Computed values

[DFT-LDA] ZnIn2SSe3 in P1, Br_Se (site 2 of 3), 1 in 15 (remark: doubtful: it includes the strain energy of another functional's geometry): substitutional energy = 0.40 eV
[HSE] chalcopyrite AgAlS2 in I-42d, Sn_Ag, 1 in 8 (remark: doubtful: it includes the strain energy of another functional's geometry): substitutional energy = 2.67 eV
[r²SCAN] cobalt aluminum silicide Co3Al2Si in P4/mmm, Sn_Al, 1 in 8: substitutional energy = 2.07 eV
[rVV10] HfTiS3Se in Cm, P_S (site 6 of 6), 1 in 18: substitutional energy = 2.16 eV
[HSE] hafnium germanide Hf3Ge2 in P4/mbm, Ti_Ge, 1 in 12: substitutional energy = 2.84 eV
[HSE] lanthanum iridium silver antimonide La2Ir3AgSb4 in C222, Sn_Sb (site 3 of 3), 1 in 12 (remark: doubtful: it includes the strain energy of another functional's geometry): substitutional energy = 0.38 eV
[r²SCAN] C54 TiSi2 in Fddd, Er substituting for Ti, 1 in 12: substitutional energy = 1.83 eV
[r²SCAN] stannite-type Cu2CdSnTe4, Si_Cd, 1 in 4 (remark: doubtful): substitutional energy = 2.12 eV